{"compound": "non-crystalline InGaZnO₄", "system": "O atom (bonded to 1 In, 1 Ga and 2 Zn; 3.98 Å from the defect) at interstitial H (charge -1; as H on metal; nearest metals Zn at 1.7 Å, Zn at 1.7 Å, Ga at 2.2 Å, In at 2.8 Å and In at 3.0 Å)", "method": "LAK on r2SCAN geometries", "remark": "such values missed their lab check; a learned potential made the glass; usually not the lowest form at this charge", "NQCC C_Q for ¹⁷O [MHz]": 3.15}